First-principles data

Crystal	Case	Method	Remark	Trap energy E_T − E_V for the +1/0 transition, with respect to the a-In3GaZn2O8 valence band [eV]
O_i point defect near the interface of a-HfO2 on a-In3GaZn2O8	1.8 Å into the amorphous In3GaZn2O8 from interface 1, bonded to 1 Hf + 1 In + 1 O at charge +2, bonded to 2 Hf + 1 Zn at charge -2	HISS	one site in one model; the glass itself may hold the carrier; its depth differs with its charge; the same calculation in HSE06 missed its lab check	0.57